Simulation summary

## Pu2TaRh9 (space group P-3m1)
MS-PBEl results
remark: doubtful: it includes the strain energy of another functional's geometry
formation energy per atom: -0.35 eV atom⁻¹